DFT results

La<sub>8</sub>InAl<sub>7</sub>O<sub>24</sub> (space group Pm-3m) by r²SCAN → elastic stiffness C11 357 GPa, elastic stiffness C12 128 GPa, elastic stiffness C44 141 GPa
PdPtTe<sub>4</sub> (space group P2/m) by r²SCAN+rVV10 → elastic stiffness C44 45.3 GPa, elastic stiffness C55 29.4 GPa, elastic stiffness C66 30.2 GPa, elastic stiffness C15 1.0 GPa, elastic stiffness C25 -15.3 GPa, elastic stiffness C35 18.4 GPa